Calculated properties

- Pmc2₁ MgZnO2 with an Sn-for-Mg substitution level of 3.12% (6.6×10²⁰ cm⁻³), ordered alloy, periodic array of neutral dopants, at the undoped r2SCAN lattice, no spin-orbit coupling: LAK on r2SCAN geometries (remark: not checked against measurements) theoretical first moment of the Sn s gap-state energy referenced to the VBM 1.63 eV, theoretical Sn s gap-state band bottom, measured from the valence-band maximum 1.54 eV, theoretical top of the in-gap Sn s band above the valence band maximum 1.65 eV, occupation fraction of the Sn s-derived gap state 100 %, Sn-atom weight of the Sn s gap level 30 %